DFT results

We ran PET-OMat-S (machine-learned potential) on HgCdSb (F-43m, #216) (remark: doubtful: the cell is unstable against strain in DFT) and found that its elastic stiffness constant C11 is 33.85 GPa, its elastic stiffness constant C12 is 46.96 GPa and its elastic stiffness constant C44 is -17.12 GPa. When AuCuPdSn (P3m1, #156) is calculated with PET-OMat-S (machine-learned potential), the elastic stiffness constant C11 is 85.13 GPa, the elastic stiffness constant C12 is 99.31 GPa, the elastic stiffness constant C13 is 75.08 GPa, the elastic stiffness constant C33 is 158.3 GPa and the elastic stiffness constant C44 is 23.07 GPa. We ran PET-MAD-S 1.6 (machine-learned potential) on BaCdF2Cl2 (R-3m, #166) and found that its elastic stiffness constant C11 is 23.45 GPa, its elastic stiffness constant C12 is 62.32 GPa, its elastic stiffness constant C13 is 36.73 GPa, its elastic stiffness constant C33 is 41.02 GPa and its elastic stiffness constant C44 is 17.62 GPa. When MgIn2SiO6 (P-6m2) is calculated with MACE-MPA-0 (machine-learned potential), the elastic stiffness constant C11 is 184.2 GPa, the elastic stiffness constant C12 is 184.2 GPa, the elastic stiffness constant C13 is 102.5 GPa, the elastic stiffness constant C33 is 145.8 GPa and the elastic stiffness constant C44 is 73.06 GPa. We ran PET-OMAD-S (machine-learned potential) on beta-Sn3N4 (P63/m, #176) and found that its elastic stiffness constant C11 is 151.1 GPa, its elastic stiffness constant C12 is 108.9 GPa, its elastic stiffness constant C13 is 68.73 GPa, its elastic stiffness constant C33 is 238.0 GPa and its elastic stiffness constant C44 is -15.65 GPa. When W (Fm-3m) is calculated with PBE (remark: doubtful: the cell is unstable against strain in DFT), the elastic stiffness constant C11 is 60.60 GPa, the elastic stiffness constant C12 is 396.8 GPa and the elastic stiffness constant C44 is -145.4 GPa. We ran PET-OMAD-S (machine-learned potential) on MgInGe (F-43m, #216) and found that its elastic stiffness constant C11 is 27.61 GPa, its elastic stiffness constant C12 is 46.57 GPa and its elastic stiffness constant C44 is -30.64 GPa. We ran PBE on ScBN2 (P3m1, #156) (remark: doubtful: the cell is unstable against strain in DFT) and found that its elastic stiffness constant C11 is -17650 GPa, its elastic stiffness constant C12 is 17940 GPa, its elastic stiffness constant C13 is 140.1 GPa, its elastic stiffness constant C33 is 392.4 GPa and its elastic stiffness constant C44 is -1731 GPa. When SnZn2PAs (P4mm, #99) is calculated with PET-OMat-S (machine-learned potential), the elastic stiffness constant C11 is 78.67 GPa, the elastic stiffness constant C12 is 20.98 GPa, the elastic stiffness constant C13 is 32.73 GPa, the elastic stiffness constant C33 is 68.23 GPa and the elastic stiffness constant C44 is -29.24 GPa. When CdSnO2 (P4mm, #99) is calculated with LDA (remark: doubtful: it relaxed to a cell whose proportions differ from the given one's by over 8%), the elastic stiffness constant C11 is 43.48 GPa, the elastic stiffness constant C12 is 83.58 GPa, the elastic stiffness constant C13 is 27.36 GPa, the elastic stiffness constant C33 is 32.28 GPa and the elastic stiffness constant C44 is -21.98 GPa. We ran SevenNet-l3i5 (machine-learned potential) on FeCoNi2 (F-43m) and found that its elastic stiffness constant C11 is 123.5 GPa, its elastic stiffness constant C12 is 182.3 GPa and its elastic stiffness constant C44 is 145.8 GPa. When TiFeCoPt (P4mm, #99) is calculated with PET-OMat-S (machine-learned potential), the elastic stiffness constant C11 is 163.2 GPa, the elastic stiffness constant C12 is 173.9 GPa, the elastic stiffness constant C13 is 136.4 GPa, the elastic stiffness constant C33 is 263.3 GPa and the elastic stiffness constant C44 is 79.02 GPa. We ran PBEsol on SnO2 (P3221, #154) (remark: doubtful) and found that its elastic stiffness constant C11 is 12.81 GPa, its elastic stiffness constant C33 is 40.49 GPa and its elastic stiffness constant C44 is 0.33 GPa. We ran PET-OMAD-S (machine-learned potential) on TiMoN (R3m) and found that its elastic stiffness constant C11 is 354.7 GPa, its elastic stiffness constant C12 is 147.0 GPa, its elastic stiffness constant C13 is 169.6 GPa, its elastic stiffness constant C33 is 399.8 GPa and its elastic stiffness constant C44 is -1.18 GPa. When PtNiCu4Ga4 (P4mm, #99) is calculated with SevenNet-0 (machine-learned potential), the elastic stiffness constant C11 is 122.9 GPa, the elastic stiffness constant C12 is 131.3 GPa, the elastic stiffness constant C13 is 123.4 GPa, the elastic stiffness constant C33 is 226.8 GPa and the elastic stiffness constant C44 is 21.55 GPa. We ran PET-MAD-S 1.6 (machine-learned potential) on NaAsNCl (R3m, #160) and found that its elastic stiffness constant C11 is 24.26 GPa, its elastic stiffness constant C12 is 134.5 GPa, its elastic stiffness constant C13 is 31.07 GPa, its elastic stiffness constant C33 is 105.2 GPa and its elastic stiffness constant C44 is 35.99 GPa. When ordered BaHf0.5Ti0.5Se3 (P-3m1, #164) is calculated with SevenNet-l3i5 (machine-learned potential), the elastic stiffness constant C11 is 56.35 GPa, the elastic stiffness constant C12 is 31.05 GPa, the elastic stiffness constant C13 is 17.18 GPa, the elastic stiffness constant C33 is 60.93 GPa and the elastic stiffness constant C44 is -8.03 GPa. When Rb5PF2 (P4/mmm, #123) is calculated with PET-MAD-S 1.6+D3(BJ) (machine-learned potential), the elastic stiffness constant C11 is 37.25 GPa, the elastic stiffness constant C12 is 7.65 GPa, the elastic stiffness constant C13 is 2.09 GPa, the elastic stiffness constant C33 is 23.32 GPa and the elastic stiffness constant C44 is -0.12 GPa. We ran PET-OMat-S (machine-learned potential) on Co3Cu3Sn2 (R-3m, #166) and found that its elastic stiffness constant C11 is 183.9 GPa, its elastic stiffness constant C12 is 136.4 GPa, its elastic stiffness constant C13 is 82.96 GPa, its elastic stiffness constant C33 is 206.3 GPa and its elastic stiffness constant C44 is 14.87 GPa. When Cu3In4 (I4/mmm, #139) is calculated with PET-OMat-S (machine-learned potential), the elastic stiffness constant C11 is 79.29 GPa, the elastic stiffness constant C12 is 67.17 GPa, the elastic stiffness constant C13 is 33.15 GPa, the elastic stiffness constant C33 is 83.65 GPa and the elastic stiffness constant C44 is -38.21 GPa. When CaHgGeSe3 (P-6, #174) is calculated with PET-OMat-S (machine-learned potential), the elastic stiffness constant C11 is 21.80 GPa, the elastic stiffness constant C12 is 28.19 GPa, the elastic stiffness constant C13 is 9.75 GPa, the elastic stiffness constant C33 is 33.55 GPa and the elastic stiffness constant C44 is 4.49 GPa. We ran PBEsol on ThSn (Pm-3m) (remark: doubtful: the cell is unstable against strain in DFT) and found that its elastic stiffness constant C11 is -26.20 GPa, its elastic stiffness constant C12 is 136.8 GPa and its elastic stiffness constant C44 is -16.30 GPa. When Fe3Ni (Pm-3m, #221) (on the lattice of Fe3Pt) is calculated with SevenNet-0 (machine-learned potential), the elastic stiffness constant C11 is 88.44 GPa, the elastic stiffness constant C12 is 88.87 GPa and the elastic stiffness constant C44 is 37.12 GPa. When TaMnZnAl9 (P-6m2, #187) is calculated with SevenNet-0 (machine-learned potential), the elastic stiffness constant C11 is 129.0 GPa, the elastic stiffness constant C12 is 90.11 GPa, the elastic stiffness constant C13 is 63.56 GPa, the elastic stiffness constant C33 is 94.94 GPa and the elastic stiffness constant C44 is -0.97 GPa. We ran PET-OMat-S (machine-learned potential) on MgCuAsBr (P4/mmm) and found that its elastic stiffness constant C11 is 45.11 GPa, its elastic stiffness constant C12 is 80.02 GPa, its elastic stiffness constant C13 is 32.26 GPa, its elastic stiffness constant C33 is 132.4 GPa and its elastic stiffness constant C44 is 20.82 GPa. We ran rVV10 on Ge2Ga2Te5 (P-3m1, #164) (remark: doubtful: the cell is unstable against strain in DFT) and found that its elastic stiffness constant C11 is 31.95 GPa, its elastic stiffness constant C12 is 59.02 GPa, its elastic stiffness constant C13 is 26.45 GPa, its elastic stiffness constant C33 is 43.16 GPa and its elastic stiffness constant C44 is -29.09 GPa. When BaIn4Si3 (P4/mmm, #123) is calculated with PET-MAD-S 1.6 (machine-learned potential) (remark: doubtful: it relaxed to a cell whose proportions differ from the given one's by over 8%), the elastic stiffness constant C11 is 57.58 GPa, the elastic stiffness constant C12 is 39.05 GPa, the elastic stiffness constant C13 is 28.33 GPa, the elastic stiffness constant C33 is 86.80 GPa and the elastic stiffness constant C44 is -16.37 GPa. We ran MACE-MPA-0 (machine-learned potential) on MgPbZn2Te4 (P-4m2, #115) (remark: doubtful: the cell is unstable against strain in DFT) and found that its elastic stiffness constant C11 is 48.67 GPa, its elastic stiffness constant C12 is 17.12 GPa, its elastic stiffness constant C13 is 29.67 GPa, its elastic stiffness constant C33 is 51.30 GPa and its elastic stiffness constant C44 is -25.51 GPa. We ran PBE on B2 PtTi (Pm-3m, #221) (remark: doubtful: the cell is unstable against strain in DFT) and found that its elastic stiffness constant C11 is 172.6 GPa and its elastic stiffness constant C12 is 204.7 GPa. When ordered In0.5Al0.5 (Pm-3m, #221) is calculated with MACE-MPA-0 (machine-learned potential), the elastic stiffness constant C11 is 22.28 GPa, the elastic stiffness constant C12 is 47.34 GPa and the elastic stiffness constant C44 is 2.73 GPa. We ran PET-OMAD-S (machine-learned potential) on ordered K0.5Li0.5CuTe (P-3m1, #164) and found that its elastic stiffness constant C11 is 82.62 GPa, its elastic stiffness constant C12 is 30.52 GPa, its elastic stiffness constant C13 is 14.20 GPa, its elastic stiffness constant C33 is 48.09 GPa and its elastic stiffness constant C44 is 6.99 GPa. When AgCuPdSb (F-43m, #216) is calculated with PET-MAD-S 1.6 (machine-learned potential), the elastic stiffness constant C11 is 77.31 GPa, the elastic stiffness constant C12 is 103.4 GPa and the elastic stiffness constant C44 is 9.02 GPa.